First-principles data

LDA gives C$_{2}$H$_{8}$BrN (C2/m) a conduction-band effective mass of 0.90 m0.